Computed values

Compound, Symmetry, Case, Theory, Remark, "Binding energy to the dislocation (positive if they attract, Fermi level 0.59 eV above the valence band) [eV]", "Binding energy to the dislocation (positive if they attract, Fermi level 2.27 eV above the valence band) [eV]"
SiC, P63mc, "Al on Si's site at the Si core of the Frank partial of vacancy type, 4H polytype, Burgers vector 1/4[0001], line along ⟨11-20⟩, fault plane (0001), lowest core structure found, one defect per 12.3 Å of line", HSE06 on r2SCAN geometries, "the same calculation in r2SCAN missed its lab check in Si; the clean core has a lower form, which was corrected for", 2.56, 0.68